- gas-phase dissociation Mo(CO)5(PMe3) → Mo(CO)4(PMe3) + CO: PBE0-D3(BJ)//ωB97X-D3(BJ) (remark: not checked against measurements) bond dissociation energy at 0 K 1.81 eV
- the gas-phase dissociation BFBr2 → BFBr + Br: r²SCAN-D4//ωB97X-D3(BJ) (remark: not checked against measurements) bond dissociation energy at 0 K 4.22 eV
- the gas-phase dissociation InMe3(NH3) → InMe2(NH3) + CH3: r²SCAN-D4//ωB97X-D3(BJ) (remark: not checked against measurements) bond dissociation energy at 0 K 2.54 eV
- reaction TaOI2(g) → TaOI(g) + I(g): ωB97M-V//ωB97X-D3(BJ) (remark: not checked against measurements; includes a large, rough spin-orbit shift; a ground state's spin is unsure) bond dissociation energy at 0 K 3.71 eV
- gas-phase dissociation TaMe → Ta + CH3: ωB97M-V//ωB97X-D3(BJ) (remark: not checked against measurements; an atom's spin-orbit lowering may be too small) bond dissociation energy at 0 K 2.47 eV
- gas-phase dissociation GeMe2(OMe)2 → GeMe(OMe)2 + CH3: r²SCAN-D4//ωB97X-D3(BJ) (remark: not checked against measurements) bond dissociation energy at 0 K 3.13 eV
- gas-phase dissociation MoO2Cl2(py) → MoOCl2(py) + O, py: pyridine: ωB97M-V//ωB97X-D3(BJ) (remark: not checked against measurements; a ground state's spin is unsure) bond dissociation energy at 0 K 5.20 eV
- reaction NbFCl4(g) → NbCl4(g) + F(g): r²SCAN-D4//ωB97X-D3(BJ) (remark: not checked against measurements) bond dissociation energy at 0 K 4.76 eV
- gas-phase dissociation GaMe(O2CH) → Ga(O2CH) + CH3: CCSD(T)//ωB97X-D3(BJ) (remark: not checked against measurements) bond dissociation energy at 0 K 1.03 eV
- gas-phase dissociation PH(NHMe)2 → PH(NHMe) + NHMe: ωB97M-V//ωB97X-D3(BJ) (remark: not checked against measurements) bond dissociation energy at 0 K 3.16 eV
- gas-phase dissociation TiMe4 → TiMe3 + CH3: r²SCAN-D4//ωB97X-D3(BJ) (remark: not checked against measurements) bond dissociation energy at 0 K 2.68 eV
- gas-phase dissociation ZrCp(OH) → Zr(OH) + Cp: PBE0-D3(BJ)//ωB97X-D3(BJ) (remark: not checked against measurements) bond dissociation energy at 0 K 4.74 eV
- the gas-phase dissociation Rh(PF3)3 → Rh(PF3)2 + PF3: B2GP-PLYP-D3(BJ)//ωB97X-D3(BJ) (remark: not checked against measurements) bond dissociation energy at 0 K 1.45 eV
- gas-phase dissociation HfMe3 → HfMe2 + CH3: B2GP-PLYP-D3(BJ)//ωB97X-D3(BJ) (remark: not checked against measurements; the spin-orbit correction may lower a closed shell slightly too much) bond dissociation energy at 0 K 3.05 eV
- reaction In(AsH3)(g) → In(g) + AsH3(g): PBE0-D3(BJ)//ωB97X-D3(BJ) (remark: not checked against measurements) bond dissociation energy at 0 K 0.11 eV
- reaction SeH(NH2)(g) → Se(NH2)(g) + H(g): CCSD(T)//ωB97X-D3(BJ) (remark: not checked against measurements) bond dissociation energy at 0 K 2.84 eV
- reaction SnFBr3(g) → SnBr3(g) + F(g): r²SCAN-D4//ωB97X-D3(BJ) (remark: not checked against measurements) bond dissociation energy at 0 K 4.46 eV
- I + F dissociation channel of the isolated IF molecule: CCSD(T)//ωB97X-D3(BJ) (remark: not checked against measurements) bond dissociation energy at 0 K 2.71 eV
- gas-phase dissociation Mo(NtBu)2F2 → Mo(NtBu)F2 + NtBu: PBE0-D3(BJ)//ωB97X-D3(BJ) (remark: not checked against measurements) bond dissociation energy at 0 K 4.43 eV
- gas-phase dissociation AlCl2(dmp) → AlCl2 + dmp, dmp: 3-dimethylaminopropyl: r²SCAN-D4//ωB97X-D3(BJ) (remark: not checked against measurements) bond dissociation energy at 0 K 4.44 eV
- the gas-phase dissociation MoOCl(NMe2) → MoOCl + NMe2: CCSD(T)//ωB97X-D3(BJ) (remark: not checked against measurements; some of this molecule's thresholds have a large triples correction; a ground state's spin is unsure) bond dissociation energy at 0 K 3.40 eV
- gas-phase SiCl2(NH3) fragmentation yielding SiCl2 and NH3: ωB97M-V//ωB97X-D3(BJ) (remark: not checked against measurements) bond dissociation energy at 0 K 0.85 eV
- gas-phase AlCl(PH3) fragmentation yielding AlCl and PH3: B2GP-PLYP-D3(BJ)//ωB97X-D3(BJ) (remark: not checked against measurements) bond dissociation energy at 0 K 0.13 eV
- the gas-phase dissociation HfCl(OMe) → HfCl + OCH3: ωB97M-V//ωB97X-D3(BJ) (remark: not checked against measurements; the spin-orbit correction may lower a closed shell slightly too much) bond dissociation energy at 0 K 5.32 eV